Crystal	System	Method	Remark	Relative potential energy (reference: substrate at rest, projectile far from the surface) [eV]
clean Pt(111)	one impact of a neutral 6.8 eV Xe atom, incident axis tilted 45° from the surface normal, two top-layer Pt atoms 1.59 and 1.69 Å off axis, slab T = 0 K, at the time step of largest force on the projectile	r²SCAN	not checked against measurements; one trajectory, not a mean	2.43
bare Cu(111)	one impact of a neutral 15 eV Ar atom, incident along the normal, on a line that passes 0.71 Å from Cu at the top and 1.90 Å from Cu at the top, slab at 0 K, at the moment of the greatest force on the projectile	RPBE on r2SCAN geometries	not checked against measurements; one trajectory, not a mean	9.93
Si(100)-(2×1), with one Cl on each dimer atom	one impact of a neutral 35 eV Ar atom, incident along the normal, aimed at a point 0.1 Å from the middle of the widest gap between the top atoms, on a line that passes 1.90 Å from Si 1.2 Å below the top and 0.15 Å from Si 2.5 Å below the top, slab at 0 K, at the moment of the greatest force on the projectile	PBEsol on r2SCAN geometries	not checked against measurements; one trajectory, not a mean	17.28
bare monoclinic HfO2(-111)	one impact of a neutral 75 eV Ar atom, incident along the normal, aimed at a point 0.1 Å from the highest Hf atom, on a line that passes 1.69 Å from O at the top and 0.10 Å from Hf 0.9 Å below the top, slab at 0 K, at the moment of the greatest force on the projectile	RPBE on r2SCAN geometries	not checked against measurements; the pseudopotentials make the closest collision's repulsion too high; one trajectory, not a mean	62.90